A C atom (in a molecule with no bond to the surface; bonded to 3 F and C; one of 2 alike) of intact adsorbed hexafluoroacetylacetone (enol) on silanol-terminated SiO2 (α-cristobalite, (101) face) with 4.9 single ≡Si–OH sites per nm² (coverage = 0.61/nm2) was studied in PBEsol ΔSCF on r²SCAN+rVV10 geometries (remark: not checked against measurements), where its ΔBE(C 1s) relative to the C bonded to 3 F and C in gaseous hfacH, average of 2 such atoms equals -0.19 eV.
C on P's site next to Sn on In's site in zinc-blende InP (F-43m) (charge 0, atom: C with 1 Sn at 2.18 Å and 3 In at 2.27 Å, part of the defect) was studied in PBEsol ΔSCF on r²SCAN geometries (remark: such values missed their lab check; one k-point can split like atoms by about 0.3 eV), where its C 1s core-level shift with respect to C_P in the -1 charge state equals 0.60 eV.
Within HSE06 ΔSCF on r²SCAN+rVV10 geometries, a C atom (bonded to 2 H, C and Al; C-C 1.54 Å, C-Al 1.98 Å) of intact adsorbed AlEt3 on bare monoclinic ZrO2(-111) (coverage 0.75 per nm²) (remark: not checked against measurements) is found to have a core-level shift (CLS) of C 1s relative to carbon bonded to 2 H, one C and one Al in the free AlEt3 molecule of -1.37 eV.
Within HSE06 ΔSCF on r²SCAN+rVV10 geometries, a C atom (in C2H5S; bonded to 2 H, C and S) of reacted EtSH (split into C2H5S (on Al) and H (on O)) on clean α-Al2O3(1-102) (coverage = 0.82/nm2) (remark: not checked against measurements; other products may be lower) is found to have a core-level binding-energy shift of C 1s with respect to C bonded to 2 H, C and S in EtSH vapor of -1.27 eV.
Within RPBE ΔSCF on r²SCAN+rVV10 geometries, a C atom (in C8H23N4Ti; bonded to 3 H and N; one of 6 alike) of reacted Ti(NMe2)4 (split into C8H23N4Ti (on W) and H (on W)) on bare W(110) slab (coverage = 0.88/nm2) (remark: not checked against measurements; other products may be lower; the hole is probably overscreened in this small cell; a charge-transfer final state, so the main line may lie higher) is found to have a core-level C 1s binding-energy shift (relative to C bonded to 3 H and N in gaseous Ti(NMe2)4, a mean over 8 such atoms, after adding the adsorbate-free surface's work function) of 0.31 eV.
A C atom (bonded to H and 2 C) of intact adsorbed 2,2,6,6-tetramethyl-3,5-heptanedione (enol) on hydroxylated m-HfO2(-111) with terminal and bridging OH coverages of 2.3 and 2.3 nm⁻² (coverage = 0.57/nm2) was studied in HSE06 ΔSCF on r²SCAN+rVV10 geometries (remark: not checked against measurements; at best metastable, as a reacted form is lower), where its core-level C 1s binding-energy shift (relative to C bonded to H and 2 C in gaseous Hthd) equals 0.24 eV.
Within PBEsol ΔSCF on r²SCAN+rVV10 geometries, a C atom (in C2H6InO; bonded to 3 H and In) of the adsorbed product of the step O-InMe2* + H2O2 → O-InMe(OMe)* + H2O (earlier: InMe3 binds at O-H and loses Me as CH4) on surface-hydroxylated bixbyite-structured In2O3(111) bearing 3.4 bridge-bonded OH per nm² (coverage = 0.56/nm2) (remark: not checked against measurements; the product may have lower forms) is found to have a ΔBE(C 1s) vs. C bonded to 3 H and In in InMe3(g) of -0.65 eV.
Within PBEsol ΔSCF on r²SCAN+rVV10 geometries, a C atom (bonded to H and 2 C; one of 2 alike) of adsorbed MgCp2 (with a ligand detached from its metal) on bare NiSi(010), in the setting Pnma, whose b is the shortest axis (coverage 0.89 per nm²) (remark: not checked against measurements; the thin slab distorts; the surface is metastable, as it has a lower form; partly dissociated, with a bond stretched by over 18%; at best metastable, as a reacted form is lower) is found to have a core-level C 1s binding-energy shift (relative to C bonded to H, 2 C and Mg in gaseous MgCp2, after adding the adsorbate-free surface's work function) of -0.93 eV.
A C atom (bonded to 2 F and 2 C; C-F 1.33 Å, C-C 1.57 to 1.58 Å; one of 3 alike) of intact adsorbed octafluorocyclobutane on clean (0001) surface of β-Si3N4 (coverage = 0.67/nm2) was studied in r²SCAN ΔSCF on r²SCAN+rVV10 geometries (remark: not checked against measurements; the surface is metastable, as it has a lower form; at best metastable, as a reacted form is lower; less sure, as electrons probably drifted into a level that the hole pulls down), where its core-level C 1s binding-energy shift (relative to C bonded to 2 F and 2 C in gaseous C4F8) equals -0.22 eV and its final-state (screening) part of the C 1s shift (relative to C bonded to 2 F and 2 C in gaseous C4F8) equals -1.08 eV.
A C atom (bonded to 2 H, C and Zn, and to Ta of the surface; one of 2 alike) of intact adsorbed ZnEt2 on distorted, bare (100) slab of cubic TaN (coverage = 0.65/nm2) was studied in RPBE ΔSCF on r²SCAN+rVV10 geometries (remark: not checked against measurements; the thin slab distorts; the surface is metastable, as it has a lower form; the slab is probably too thin, so it may be 0.4 eV off), where its core-level C 1s binding-energy shift (relative to C bonded to 2 H, C and Zn in gaseous ZnEt2, after adding the adsorbate-free surface's work function) equals -1.52 eV.
Within RPBE ΔSCF on r²SCAN+rVV10 geometries, a C atom (bonded to 3 H and N; C-N 1.47 Å; one of 3 alike) of intact adsorbed Hf(NEtMe)4 on Ru(0001)-p(2×2)-O (θ = 1/4, hcp sites) (coverage = 0.57/nm2) (remark: not checked against measurements) is found to have a core-level C 1s binding-energy shift (relative to C bonded to 3 H and N in gaseous Hf(NEtMe)4, a mean over 4 such atoms, after adding the adsorbate-free surface's work function) of -0.55 eV.
A C atom (in C9H21O3Ti; bonded to H, O and 2 C; one of 3 alike) of the adsorbed product of the step Si-H* + Ti(OiPr)4 → Si-Ti(OiPr)3* + iPrOH on (2×1)-reconstructed Si0.5Ge0.5(100) with each dimer atom capped by a single H (coverage = 0.82/nm2) was studied in HSE06 ΔSCF on r²SCAN+rVV10 geometries (remark: not checked against measurements; one random arrangement of the alloy; the product may have lower forms), where its core-level C 1s binding-energy shift (relative to C bonded to H, O and 2 C in gaseous Ti(OiPr)4) equals -0.44 eV.
Within RPBE ΔSCF on r²SCAN+rVV10 geometries, a C atom (bonded to 3 H and O; one of 4 alike) of intact adsorbed Ti(OMe)4 on bare Mo(110) (coverage 0.89 per nm²) (remark: not checked against measurements) is found to have a core-level C 1s binding-energy shift (relative to C bonded to 3 H and O in gaseous Ti(OMe)4, after adding the adsorbate-free surface's work function) of -1.19 eV.
A C atom (bonded to 3 H and C) of intact adsorbed HNEtMe on bare Ir(111) slab (coverage = 0.98/nm2) was studied in PBEsol ΔSCF on r²SCAN+rVV10 geometries (remark: not checked against measurements), where its core-level C 1s binding-energy shift (relative to C bonded to 3 H and C in gaseous HNEtMe, after adding the adsorbate-free surface's work function) equals -0.60 eV.
A C atom (in C9H24HfN3; bonded to 3 H and N; one of 3 alike) of the adsorbed product of the step Hf(NEtMe)4 → Hf(NEtMe)3* + NEtMe* on bare Si(100), with buckled dimers (p(2×2)) (coverage 0.85 per nm²) was studied in HSE06 ΔSCF on r²SCAN+rVV10 geometries (remark: not checked against measurements; the product may have lower forms), where its C 1s core-level shift (CLS) vs. C bonded to 3 H and N in gas-phase TEMAH, averaged over 4 such atoms equals 0.17 eV.
A C atom (bonded to 2 H and 2 C; one of 2 alike) of intact adsorbed BuOH on bare Cu(111) (coverage 1.14 per nm²) was studied in PBEsol ΔSCF on r²SCAN+rVV10 geometries (remark: not checked against measurements; the hole is probably overscreened in this small cell), where its core-level C 1s binding-energy shift (relative to C bonded to 2 H and 2 C in gaseous BuOH, a mean over 2 such atoms, after adding the adsorbate-free surface's work function) equals -0.84 eV.
Within r²SCAN ΔSCF on r²SCAN+rVV10 geometries, a C atom (bonded to O and Mo, and to 3 Ta of the surface; one of 4 alike) of intact adsorbed Mo(CO)6 on bare Ta(110) (coverage 0.81 per nm²) (remark: not checked against measurements) is found to have a C 1s core-level shift (work function of the adsorbate-free surface added) with respect to C bound to O and Mo in gaseous molybdenum hexacarbonyl of -4.34 eV, an initial-state part of the C 1s shift (relative to C bonded to O and Mo in gaseous hexacarbonylmolybdenum, after adding the adsorbate-free surface's work function) of -0.82 eV and a final-state (screening) part of the C 1s shift (relative to C bonded to O and Mo in gaseous hexacarbonylmolybdenum, after adding the adsorbate-free surface's work function) of -3.52 eV.
A C atom (bonded to 3 H and I) of gaseous iodomethane (CH3I) (isolated-molecule calculation) was studied in all-electron r²SCAN ΔSCF on r²SCAN+rVV10 geometries, where its shift in C 1s core ionisation energy relative to carbon attached to 4 H in CH4 gas equals 0.82 eV.
A C atom (in C2H5; bonded to 2 H and C, and to Al of the surface) of reacted GaEt3 (split into C4H10Ga (on Al) and C2H5 (on Al)) on bare Al(111) slab (coverage = 0.91/nm2) was studied in RPBE ΔSCF on r²SCAN+rVV10 geometries (remark: not checked against measurements; other products may be lower), where its core-level C 1s binding-energy shift (relative to C bonded to 2 H, C and Ga in gaseous GaEt3, after adding the adsorbate-free surface's work function) equals -2.26 eV.
Within PBEsol ΔSCF on r²SCAN+rVV10 geometries, a C atom (in C7H13N2Ti; bonded to H, 2 C and Ti; one of 5 alike) of the adsorbed product of the step N-Ti(C5H5)(NMe2)2* + NH3 → N-Ti(C5H5)(NH2)(NMe2)* + HNMe2 (earlier: TiCp(NMe2)3 binds at N-H and loses NMe2 as HNMe2) on NH/TiN(111) (1 ML, bulk-continuation N sites) (coverage = 1.08/nm2) (remark: not checked against measurements; an idealized termination; the product may have lower forms; the hole is probably overscreened in this small cell; a charge-transfer final state, so the main line may lie higher) is found to have a core-level C 1s binding-energy shift (relative to C bonded to H, 2 C and Ti in gaseous TiCp(NMe2)3, after adding the adsorbate-free surface's work function) of -1.76 eV.
A C atom (bonded to 3 H and N; one of 2 alike) of intact adsorbed HNMe2 on pristine GaN (10-10) facet (coverage = 1.01/nm2) was studied in PBEsol ΔSCF on r²SCAN+rVV10 geometries (remark: not checked against measurements), where its carbon 1s core-electron binding-energy shift relative to C bonded to 3 H and N in gaseous HNMe2 equals -0.01 eV.
Within r²SCAN ΔSCF, Be on Si's site next to interstitial O in 4H-SiC (P63mc) (4H polytype, charge -2, on the Si site with 4 C at 1.89 to 1.90 Å, atom: C with 1 O at 1.43 Å and 3 Si at 1.82 to 1.86 Å, 1.4 Å from the defect) (remark: such values missed their lab check) is found to have a C 1s binding energy shift with respect to the corresponding site in the pristine bulk of -0.34 eV, a C 1s binding energy minus its site-averaged value in the defect-free lattice of -0.37 eV, a C 1s initial-state CLS vs. the equivalent site in defect-free bulk of -0.47 eV and a final-state relaxation contribution to the C 1s BE shift from the perfect-lattice value at the same site of 0.13 eV.
A C atom (in C2H3O2; bonded to 2 O and C) of the adsorbed product of the step OH* + AcOH → OAc* + H2O on anatase TiO2(001) hydroxylated to 4.7 terminal OH groups/nm² (coverage = 0.78/nm2) was studied in PBEsol ΔSCF on r²SCAN+rVV10 geometries (remark: not checked against measurements; the real surface's full reconstruction is left out; the product may have lower forms; less sure, as electrons probably drifted into a level that the hole pulls down), where its ΔBE(C 1s) vs. C bonded to 2 O and C in AcOH(g) equals -1.02 eV.
Within PBEsol ΔSCF on r²SCAN geometries, the (Mg_C + Mg_C) complex in diamond (carbon) (charge -2, atom: C with 3 C at 1.48 to 1.59 Å and 2 Mg at 1.82 to 2.28 Å, 1.8 Å from the defect) (remark: such values missed their lab check; one k-point can split like atoms by about 0.3 eV) is found to have a change in carbon 1s binding energy from its perfect-crystal value of -3.62 eV.
Within PBEsol ΔSCF on r²SCAN+rVV10 geometries, a C atom (in C5HF6O2; bonded to O and 2 C; one of 2 alike) of reacted hexafluoroacetylacetone (enol) (split into C5HF6O2 (on Y) and H (on O)) on fluorinated bixbyite Y2O3(111) at a bridging F coverage of 3.1 nm⁻² (coverage = 0.52/nm2) (remark: not checked against measurements; other products may be lower; less sure, as electrons probably drifted into a level that the hole pulls down) is found to have a core-level C 1s binding-energy shift (relative to C bonded to O and 2 C in gaseous Hhfac, a mean over 2 such atoms) of -1.97 eV.
A C atom (bonded to 2 H, C and Al; one of 3 alike) of intact adsorbed AlEt3 on bare MgO(100) (coverage 0.71 per nm²) was studied in r²SCAN ΔSCF on r²SCAN+rVV10 geometries (remark: not checked against measurements), where its core-level shift (CLS) of C 1s relative to carbon bonded to 2 H, one C and one Al in the free AlEt3 molecule equals -1.67 eV, its initial-state core-level binding-energy shift of C 1s relative to C bonded to 2 H, C and Al in TEAl gas equals -0.69 eV and its final-state relaxation contribution to the C 1s XPS shift relative to C bonded to 2 H, C and Al in the gas-phase AlEt3 molecule equals -0.98 eV.
A C atom (in C6H5S; bonded to H and 2 C, and to Co of the surface; C-C 1.43 to 1.44 Å, C-surface Co 2.32 Å; one of 2 alike) of reacted PhSH (split into C6H5S (on Co) and H (on Co)) on bare Co(0001) slab (coverage = 1.19/nm2) was studied in r²SCAN ΔSCF on r²SCAN+rVV10 geometries (remark: not checked against measurements; other products may be lower), where its core-level C 1s binding-energy shift (relative to C bonded to H and 2 C in gaseous PhSH, C-C 1.39 to 1.40 Å, after adding the adsorbate-free surface's work function) equals -0.58 eV, its initial-state part of the C 1s shift (relative to C bonded to H and 2 C in gaseous PhSH, C-C 1.39 to 1.40 Å, after adding the adsorbate-free surface's work function) equals 2.18 eV and its final-state (screening) part of the C 1s shift (relative to C bonded to H and 2 C in gaseous PhSH, C-C 1.39 to 1.40 Å, after adding the adsorbate-free surface's work function) equals -2.76 eV.
Within HSE06 ΔSCF on r²SCAN+rVV10 geometries, a C atom (in C2H7GaNO; bonded to 3 H and N; one of 2 alike) of the adsorbed product of the step O-Ga(NMe2)2* + H2O → O-Ga(NMe2)(OH)* + HNMe2 (earlier: Ga(NMe2)3 monomer binds at O-H and loses NMe2 as HNMe2) on hydroxylated wurtzite ZnO(0001) with a bridging OH density of 5.6 × 10¹⁴ cm⁻² (coverage = 0.92/nm2) (remark: not checked against measurements; the slab has an unscreened polarization field; the product may have lower forms) is found to have a core-level C 1s binding-energy shift (relative to C bonded to 3 H and N in gaseous Ga(NMe2)3) of -2.19 eV.
A C atom (bonded to O and Mo; one of 5 alike) of intact adsorbed Mo(CO)6 on clean (010) surface of β-Ga2O3 (coverage = 0.73/nm2) was studied in HSE06 ΔSCF on r²SCAN+rVV10 geometries (remark: not checked against measurements; the surface is metastable, as it has a lower form; less sure, as electrons probably drifted into a level that the hole pulls down), where its core-level C 1s binding-energy shift relative to C bonded to O and Mo in gaseous hexacarbonylmolybdenum equals 0.10 eV.
Within r²SCAN ΔSCF on HSE06 geometries, a C atom (bonded to 3 Si at 1.77 to 1.78 Å; 2.1 Å from the defect's centre; 2.0 Å into the 4H-SiC from the interface) at a Si vacancy (charge -3; spin moment 1 μB; 3.8 Å into the 4H-SiC from the interface) in a stack of SiO2/4H-SiC(11-20) interface (remark: atoms' shifts narrowly missed their lab check; one small model of the interface; the mean of any spin-split line) is found to have a C 1s BE shift vs. the same atom without the defect of -3.14 eV.
A C atom (bonded to H, 2 C and Ru, and to Pd of the surface) of intact adsorbed Ru(EtCp)2 on bare Pd(111) slab (coverage = 0.95/nm2) was studied in r²SCAN ΔSCF on r²SCAN+rVV10 geometries (remark: not checked against measurements; partly dissociated, with a bond stretched by over 18%), where its carbon 1s core-electron binding energy plus the adsorbate-free surface's work function, relative to C bonded to H, 2 C and Ru in gas-phase bis(ethylcyclopentadienyl)ruthenium(II) (1.43, 1.43 and 2.18 Å from its heavy neighbours) equals -0.15 eV, its initial-state part of the C 1s shift (relative to C bonded to H, 2 C and Ru in gaseous Ru(EtCp)2, 1.43, 1.43 and 2.18 Å from its heavy neighbours, after adding the adsorbate-free surface's work function) equals 2.29 eV and its final-state (screening) part of the C 1s shift (relative to C bonded to H, 2 C and Ru in gaseous Ru(EtCp)2, 1.43, 1.43 and 2.18 Å from its heavy neighbours, after adding the adsorbate-free surface's work function) equals -2.44 eV.
A C atom (bonded to 3 H and N; C-N 1.45 Å; one of 6 alike) of intact adsorbed Sn(NMe2)4 on pristine GaAs (110) facet (coverage = 0.74/nm2) was studied in PBEsol ΔSCF on r²SCAN+rVV10 geometries (remark: not checked against measurements; partly dissociated, with a bond stretched by over 18%), where its C 1s core-level shift relative to C bonded to 3 H and N in gas-phase Sn(NMe2)4 equals -0.19 eV.